KLiNb2S6 (space group R3), +2% biaxial strain in the (10-10) plane by r²SCAN → hole mass (harmonic mean over directions) 0.815 m_e, energy relative to the unstrained cell 3.019 meV/atom, mean in-plane stress, positive in tension 0.966 GPa
ClF3K2Pd (space group Amm2, No. 38) by LDA (remark: doubtful) → hole mass (harmonic mean over directions) 1.342 m_e
O3PtSr (space group P6_322, No. 182), in the unit cell of CaPtO3 by r²SCAN+D3(BJ) → hole mass (harmonic mean over directions) 1.915 m_e
CH4As2Te (space group P21/c) by r²SCAN+D3(BJ) → hole mass (harmonic mean over directions) 3.759 m_e
ordered Mg0.5Zn0.5CN2 (space group R-3m, No. 166) by GGA-PBEsol → hole mass (harmonic mean over directions) 1.278 m_e, shear modulus (Hill average) 28.20 GPa, Young's modulus (Hill average) 78.11 GPa, elastic constant C11 151.5 GPa, elastic constant C12 59.60 GPa
Ag2AlF6Na (space group Fm-3m, No. 225), at 1.5 GPa by r²SCAN (remark: doubtful) → hole mass (harmonic mean over directions) 3.081 m_e
Cs2NiBrCl5 (space group I4mm), +2.4% biaxial strain in the (001) plane, other dimensions held by r²SCAN (remark: doubtful) → hole mass (harmonic mean over directions) 1.868 m_e
p-chloranil (C6Cl4O2), at 3 GPa by HLE16 (remark: doubtful) → hole mass (harmonic mean over directions) 2.686 m_e
triple perovskite Ba3Nb2NiO9, -2.25% uniaxial strain parallel to [11-20] by r²SCAN (remark: doubtful) → hole mass (harmonic mean over directions) 3.334 m_e
AuCs4O2RbTe (space group P4/mmm, No. 123) by HSE06 (remark: doubtful) → hole mass (harmonic mean over directions) 1.845 m_e
C4H12CuN2O4 (space group P21/c) by PBEsol+U+SOC (remark: doubtful) → hole mass (harmonic mean over directions) 4.665 m_e
H4PtSr (space group Immm, No. 71), +3.38% shear, axes [001] and [100] by r²SCAN-L → hole mass (harmonic mean over directions) 0.512 m_e, energy relative to the unstrained cell 0.530 meV/atom, shear stress 0.406 GPa
Cs2PbS4Zn2 (space group C2/m, No. 12) by r²SCAN-L → hole mass (harmonic mean over directions) 1.272 m_e
ordered CaHf0.5Ti0.5O3 (space group I4/m, No. 87), at 3 GPa by GGA-PBEsol (remark: doubtful) → hole mass (harmonic mean over directions) 0.704 m_e
Cd3Se5TeZn3 (space group P3m1, No. 156), (0001) biaxial strain, ε = +1.6% by r²SCAN (remark: doubtful: two programs disagree under PBEsol) → hole mass (harmonic mean over directions) 0.317 m_e
AgBr2Cs (space group P4/nmm, No. 129) by mTASK → hole mass (harmonic mean over directions) 1.143 m_e